First-principles data

interstitial hydrogen in low-density amorphous InGaZnO$_4$ (5.53 g/cm³), mean over samples by DD-PBE0 (remark: a learned potential made the glass; not checked against measurements; some of its traps are shallow in r2SCAN, and may ionise in a larger cell) -> depth of the thermodynamic transition level ε(+1/-1) below the CBM, using the most stable site for each charge 0.06 eV
substitutional N at the O site in a-InGaZnO with In:Ga:Zn = 2:2:1, O site with d(O–Ga) = 1.84 Å, d(O–Zn) = 2.02 Å, d(O–In) = 2.09 Å in the defect-free cell by HSE06 (remark: a learned potential made the glass; not checked against measurements, and a related check on crystals missed; the RPA puts such levels lower in energy; one site in one model) -> trap depth E$_c$ − E$_t$ (+/-) 0.63 eV
interstitial H in amorphous In-Zn oxide (In:Zn = 1:2), 156-atom sample no. 6 by r2SCAN (remark: a learned potential made the glass; not checked against measurements; the RPA puts such levels lower in energy) -> charge transition level ε(+1/-1) below the CBM using the lowest-energy site of each charge state (-1 state restricted to the hydride) -1.10 eV
substitutional N at the O site in amorphous In$_2$O$_3$, mean across sites by HSE06 (relaxed in HSE06) (remark: a learned potential made the glass; not checked against measurements, and a related check on crystals missed) -> trap depth E$_c$ − E$_t$ (+/0) 0.19 eV, trap depth E$_c$ − E$_t$ (0/-) 0.39 eV, trap level E$_t$ − E$_v$ (+/-) 1.76 eV, trap level E$_t$ − E$_v$ (+/0) 1.91 eV, trap level E$_t$ − E$_v$ (0/-) 1.70 eV
peroxide center from intrinsic hole trapping (q = +2) in amorphous indium-gallium-zinc oxide with a metal atom ratio of 5:1:6, on atoms within a few Å of an O site at the top of the valence band, originally bonded to Ga at 1.90 Å, Zn at 1.95 Å, Zn at 2.07 Å, In at 2.33 Å by r2SCAN (remark: a learned potential made the glass; not checked against measurements, and a related check on crystals missed; one site in one model; the holes would rather be in the valence band) -> trap depth E$_c$ − E$_t$ (2+/0) 1.29 eV, trap level E$_t$ − E$_v$ (2+/0) -0.22 eV
substitutional N on the O site in amorphous Ga-Zn-O (Ga:Zn = 1:2), O site, first coordination shell in the undefected structure: 2 Ga (1.86, 1.87 Å) + 1 Zn (2.00 Å) by DD-PBE0 (remark: a learned potential made the glass; not checked against measurements, and a related check on crystals missed; a single hole may be bound too weakly; one site in one model) -> trap depth E$_c$ − E$_t$ (+/0) 1.67 eV, trap depth E$_c$ − E$_t$ (0/-) 1.75 eV, trap level E$_t$ − E$_v$ (+/0) 2.35 eV, trap level E$_t$ − E$_v$ (0/-) 2.27 eV
interstitially incorporated O$_2$ molecule in amorphous indium-gallium oxide (In:Ga molar ratio of 1:5), cavity-adjacent position occupied in the 0 charge state by spin-triplet O$_2$, both O atoms uncoordinated by metal by HSE06 (relaxed in HSE06) (remark: a learned potential made the glass; not checked against measurements, and a related check on crystals missed; one site in one model) -> trap depth E$_c$ − E$_t$ (0/2-) 0.75 eV, trap depth E$_c$ − E$_t$ (0/-) 0.90 eV, trap depth E$_c$ − E$_t$ (-/2-) 0.61 eV
substitutional N at the O site in a-InGaZnO with In:Ga:Zn = 3:1:2, oxygen site, original nearest neighbors: Ga 1.95 Å, In 2.08 Å, In 2.19 Å, In 2.27 Å by HISS (remark: a learned potential made the glass; not checked against measurements, and a related check on crystals missed; one site in one model) -> trap depth E$_c$ − E$_t$ (+/-) 0.95 eV, trap level E$_t$ − E$_v$ (+/-) 2.22 eV
an O vacancy in amorphous In-Ga-Zn oxide (In:Ga:Zn = 10:1:1), mean over 6 sites with 3 In around the O site by HSE06 (remark: a learned potential made the glass; not checked against measurements; the RPA puts such levels lower in energy; leaves out sites that trap nothing; some of its traps are shallow in r2SCAN, and may ionise in a larger cell) -> ε(+2/0) below the CBM, with both charge states at the same site -0.09 eV
an interstitial O2 molecule in amorphous In-Zn oxide (In:Zn = 2:1), at a site beside a void where it rests at charge 0 as a triplet O2 molecule, with O bonded to no metal, and O bonded to no metal by DD-PBE0 (remark: a learned potential made the glass; not checked against measurements, and a related check on crystals missed; one site in one model) -> trap depth E$_c$ − E$_t$ (0/2-) 0.42 eV, trap depth E$_c$ − E$_t$ (0/-) 0.89 eV, trap depth E$_c$ − E$_t$ (-/2-) -0.05 eV
interstitial H in amorphous Ga-Zn oxide (Ga:Zn = 2:1), mean over sites by HISS (remark: a learned potential made the glass; not checked against measurements) -> trap depth E$_c$ − E$_t$ (+/-) 0.15 eV, energy of the conduction band minimum relative to the (+1/-1) transition level, after any downhill hop at each charge 0.12 eV, position of the (+1/-1) defect level below the bottom of the conduction band (hydride centres only in the -1 state) 0.06 eV
H at an interstitial site in amorphous In-Ga oxide (In:Ga = 1:2 at. ratio), mean over samples by r2SCAN (remark: a learned potential made the glass; not checked against measurements; the RPA puts such levels lower in energy) -> charge transition level ε(+1/-1) below the CBM using the lowest-energy site of each charge state (-1 state restricted to the hydride) -0.88 eV, depth of the thermodynamic transition level ε(+1/-1) below the CBM, using the most stable site for each charge -0.62 eV
self-trapped holes (peroxide, charge state +2) in amorphous In-Ga-O (In:Ga = 1:1), residing within a few Å of an O atom with states at the top of the valence band, original first shell: 1 Ga at 1.88 Å, 2 In at 2.06 and 2.08 Å by r2SCAN (remark: a learned potential made the glass; not checked against measurements, and a related check on crystals missed; a single hole may be bound too weakly; one site in one model; the holes would rather be in the valence band) -> trap depth E$_c$ − E$_t$ (2+/+) 1.66 eV, trap level E$_t$ − E$_v$ (2+/+) -0.18 eV
N on B's site in free-standing monolayer h-BN by HSE06 (remark: the conduction band edge is a weakly bound state; such values missed their lab check) -> trap depth E$_c$ − E$_t$ (+/0) 4.38 eV, trap depth E$_c$ − E$_t$ (0/-) -0.12 eV
hydrogen interstitial (H_i) in amorphous Ga$_2$O$_3$, structure 2, 180 atoms per cell by DD-PBE0 (remark: a learned potential made the glass; not checked against measurements) -> charge transition level ε(+1/-1) below the CBM using the lowest-energy site of each charge state (-1 state restricted to the hydride) 0.64 eV, depth of the thermodynamic transition level ε(+1/-1) below the CBM, using the most stable site for each charge 0.64 eV
H at an interstitial site in amorphous Ga-Zn oxide (Ga:Zn = 1:1 at. ratio), structure 1, 162 atoms per cell by HSE06 (remark: a learned potential made the glass; not checked against measurements; the RPA puts such levels lower in energy) -> charge transition level ε(+1/-1) below the CBM using the lowest-energy site of each charge state (-1 state restricted to the hydride) -0.12 eV, depth of the thermodynamic transition level ε(+1/-1) below the CBM, using the most stable site for each charge -0.12 eV